DFT results

Crystal; Case; Functional; Shortest Al–Ni interatomic distance involving the solute [angstrom]; Shortest Al–Si interatomic distance involving the solute [angstrom]; Bader charge of the Al solute [e]; Voronoi volume of the Al solute [Å3]
Al substituting for Si at the Σ5 (210)[001] symmetric tilt grain boundary in fluorite NiSi2; lowest-energy site, one solute atom per 1.30 nm²; DFT (r2SCAN); 2.39; 2.56; 2.13; 14.7